Q: What does r2SCAN on r2SCAN+rVV10 geometries give for a surface W atom (bonded to 10 W, and to O and Ru of the adsorbate; 0.1 Å above the adsorbate-free surface's top heavy atom; one of 2 alike) beside reacted RuO4 (split into Ru (on W) and 4 × O (on W)) on adsorbate-free W(110) (adsorbed at a surface density of 0.88 × 10¹⁴ per cm²) (remark: other products may be lower)?
A: The ground-state Bader charge of W is 0.41 e, the Bader charge of W with the core hole (hole charge included) is -0.16 e and the peak-to-peak variation of the initial-state tungsten 4f7/2 shift among like atoms is 0.12 eV.